With r²SCAN, we obtain for Zr-doped GaAs (F-43m, 6.25% of Ga sites substituted, 1.4×10²¹ cm⁻³) (ordered neutral dopants, r2SCAN lattice parameters of the pristine host, site symmetry -43m) (remark: not checked against measurements) a mean Zr nearest-neighbour bond length of 2.595 Å, a Zr off-center displacement of 0.00 Å, a magnetic moment per dopant atom of 0.94 μB and an average nearest-neighbor distance of the replaced atom in the undoped crystal of 2.454 Å.